Simulation summary

| crystal | symmetry | system | theory | remark | result |
|---|---|---|---|---|---|
| Ba4Bi2O | P21/m | neutral Bi vacancy (8-fold site), 28-atom cell | HSE06 hybrid DFT | - | calculated maximum gap around the Fermi energy 0.209 eV; calculated ε(lowest unoccupied) − ε(highest occupied) 0.188 eV; net magnetic moment of the simulation cell (spin only) 1 μB |
| Sc2CuGe2 | C2/m | - | MACE-MPA-0 (machine-learned potential) | - | lowest zone-center optical phonon frequency (negative if imaginary) 75.08 1/cm |
| triclinic CdGa2Se2Te2 | P1 | neutral gallium-site vacancy (site 2 of 2), periodic cell with 35 atoms | r2SCAN meta-GGA | - | average outward movement of the atoms coordinating the defect site -0.158 Å; displacement d_max of the most displaced host atom 1.122 Å |
| MgLaAgSi2 | I-4m2 | (100) surface, 8.5 Å film | DFT-LDA | doubtful: it includes the strain energy of another functional's geometry | γ_surf 1.37 J/m² |
| GaAl2P2Sb | I-4m2 | (100) surface, 8.0 Å film | r2SCAN meta-GGA | - | average nearest-neighbor distance 2.395 Å; slab thickness between the outermost nuclei 6.670 Å; minimum interatomic distance 2.332 Å |
| hexagonal IrCo11 | P-6m2 | - | AM05 | - | ΔEf 0.05 eV per atom |
| NbW | - | (010) slab, approx. thickness: 11 Å, orientation: {100} (parent cubic basis) | DFT (PBEsol) | - | work function Φ 4.02 eV |
| orthorhombic ZrInSb2 | Amm2 | zirconium-site yttrium, site fraction 1/6 | r2SCAN meta-GGA | - | cell length a 4.355 Å; b-axis lattice constant 4.040 Å; lattice parameter c 11.61 Å; average nearest-neighbor distance at the 9-coordinate dopant site 3.210 Å; volume change per atom 1.702 % |
| monoclinic Cu3Au2Sn | C2 | - | PET-OMAD-S (machine-learned potential) | - | K0 130 GPa |
| trigonal TiPtSTe3 | P3m1 | neutral sulfur-site vacancy, periodic cell with 24 atoms | rVV10 | - | D(E) averaged from about 0.4 eV below to about 0.4 eV above EF 0.502 states/eV per atom; spin polarisation in the vicinity of the Fermi level 21.46 %; net magnetic moment of the simulation cell (spin only) 2.213 μB; largest local magnetic moment (spin contribution) 0.600 μB |
| monoclinic GeSiO4 | Cc | - | DFT-LDA | doubtful: it includes the strain energy of another functional's geometry | ΔEf -2.40 eV per atom |
| Cs3AlGa2Bi3H3 | R3 | - | HLE17 | doubtful: the gap is so narrow that the bands may be inverted | hole effective mass (harmonic mean over directions) 0.057 m_e |
| TiNbWRu | Pmmm | neutral Ru-on-W antisite, 32-atom cell | AM05 | - | D(E) averaged from about 0.4 eV below to about 0.4 eV above EF 0.575 states/eV per atom |
| orthorhombic BiVO4(010) slab | Pbcn | 11.9 Å thick film | HISS | - | EA 4.34 eV |
| ilmenite-type ZnTiO3 | R-3 | - | r2SCAN meta-GGA | - | mean atomic volume 10.3 A^3/atom |
| Pd2AuSn4 | R-3m | (10-11) surface, 3.7 Å film | optB88-vdW | - | work function Φ 4.42 eV |
| tetragonal YZn6Ga2 | P4/mmm | yttrium-site calcium, site fraction 1/4 | r2SCAN meta-GGA | - | cell length a 4.035 Å; lattice parameter c 9.046 Å; average nearest-neighbor distance at the 16-coordinate dopant site 3.259 Å; volume change per atom 0.591 % |
| tetragonal PtNi2CuAl2(110) slab | P4mm | 6.2 Å thick film | r2SCAN meta-GGA | - | work function Φ 4.98 eV |
| tetragonal Ti2Au2AlTl | P-4m2 | - | r2SCAN meta-GGA | - | mean atomic volume 19.9 A^3/atom |
| tetragonal La8Ge5Bi | I-4 | germanium-site tin (site 1 of 2), site fraction 1/10 | HSE06 hybrid DFT | - | substitutional energy 0.18 eV |
| monoclinic TaTi2Si3(100) slab | P2/m | 8.4 Å thick film | r2SCAN meta-GGA | - | average nearest-neighbor distance 2.562 Å; slab thickness between the outermost nuclei 7.360 Å; minimum interatomic distance 2.528 Å |
| BaCaF2 | R-3m | - | HSE06 hybrid DFT | doubtful: it includes the strain energy of another functional's geometry | ΔEf -3.00 eV per atom |
| tetragonal CrPt6Sb | P4/mmm | neutral platinum-site vacancy (next to 8 Pt and 4 Sb), periodic cell with 32 atoms | HISS | - | D(E) averaged from about 0.4 eV below to about 0.4 eV above EF 0.301 states/eV per atom; spin polarisation in the vicinity of the Fermi level -18.49 %; net magnetic moment of the simulation cell (spin only) 20.17 μB; largest local magnetic moment (spin contribution) 3.536 μB |
| rhombohedral MgPd4Sn2 | R-3m | palladium-site nickel (5-fold site), site fraction 1/16 | HSE06 hybrid DFT | doubtful: it includes the strain energy of another functional's geometry | substitutional energy 1.14 eV |
| TaPd2Zn | P4/mmm | (110) surface, 8.0 Å film | mBEEF | - | D(E) averaged from about 0.2 eV below to about 0.2 eV above EF 0.653 states/eV per atom |
| tetragonal Rb2Sc2Bi2Se | I4/mmm | neutral scandium-on-bismuth antisite, periodic cell with 35 atoms | r2SCAN+rVV10 | doubtful: the average over energy may be far from the value at the Fermi level itself, and can even change the other way | D(E) averaged from about 0.4 eV below to about 0.4 eV above EF 0.318 states/eV per atom |
| monoclinic Fe2Pt4Ni3(100) slab | C2/m | 7.8 Å thick film | r2SCAN meta-GGA | - | calculated band gap 0.00 eV |
| cubic CoCuAl2 | Fm-3m | copper-site nickel, site fraction 1/8 | r2SCAN meta-GGA | - | D(E) averaged from about 0.4 eV below to about 0.4 eV above EF 0.512 states/eV per atom |
| Mg12CSe11 | Cc | middle pair | HSE06 hybrid DFT | doubtful: it includes the strain energy of another functional's geometry | pair interaction energy E_int (negative values indicate attraction) -1.196 eV |
| trigonal CaAu2AgAl2 | P-3m1 | - | r2SCAN meta-GGA | - | D(E) averaged from about 0.2 eV below to about 0.2 eV above EF 0.345 states/eV per atom |
| RhNiAl2 | - | (110) slab, roughly 12 Å in thickness, outermost Al sites occupied by Ga | SOGGA | - | D(E) averaged from about 0.2 eV below to about 0.2 eV above EF 0.526 states/eV per atom |
| orthorhombic Hg3STe2(010) slab | Cmc21 | 11.5 Å thick film | DFT-LDA | - | calculated minimum direct band gap 0.392 eV |